polar orthorhombic (Pca21) HfO₂, in-plane cell vectors of the polar phase's (001) plane scaled by 0% biaxial strain, own orientation of lowest energy
functional: DFT-PBEsol
remark: not checked against measurements
ΔE relative to the polar Pca2_1 film: 0.0 meV per formula unit

polar orthorhombic (Pca21) Hf₀.₅Zr₀.₅O₂, εxx = εyy = -3% referred to the polar phase's (111) plane, this phase's own lowest-energy orientation, one SQS realization, Hf₁₆Zr₁₆O₆₄
functional: DFT-PBEsol
remark: not checked against measurements
ΔE relative to the polar Pca2_1 film: -0.7 meV per formula unit

polar orthorhombic Hf₀.₅Zr₀.₅O₂ (space group 29) with a cation-site Ti fraction of 6.25%, εxx = εyy = 0% referred to the polar phase's (001) plane, this phase's own lowest-energy orientation, one SQS realization, Hf₁₅Zr₁₅Ti₂O₆₄
functional: HSE06 on r2SCAN+rVV10 geometries
remark: not checked against measurements
ΔE relative to the polar Pca2_1 film: 0.0 meV per formula unit

antipolar orthorhombic (Pbca) Hf0.5Zr0.5O2 with Ca on 3.12% of the cation sites and compensating vacancies on 1.56% of the O sites, clamped to the polar phase's (111) plane at -2% biaxial strain, in its own lowest orientation, one quasi-random Zr16Hf15CaO63 cell
functional: r2SCAN+rVV10
remark: not checked against measurements
ΔE relative to the polar Pca2_1 film: -22.0 meV per formula unit